Calculated properties

Task: estimate the LAK ΔSCF on r2SCAN geometries result for an In atom (with a share of the trapped electrons; neighbours O at 2.08, 2.09 and 2.13 Å; nearest metal In at 2.81 Å; 4.34 Å from the defect) at interstitial H (charge -1; as a hydroxyl; nearest metals Zn at 2.3 Å, In at 2.5 Å, In at 2.6 Å, In at 3.0 Å and Ga at 3.5 Å) in amorphous InGaZnO4 of low density (5.53 g/cm³) (remark: not checked against measurements; a learned potential made the glass; metals trap two of the electrons, and in HSE06 such forms are almost never as stable as charge +1; includes a lasting rearrangement of the glass; without the cell's charged background, about 0.2 eV higher per unit of positive charge).
Answer: In 3d BE shift vs. mean In BE of the defect-free film -0.69 eV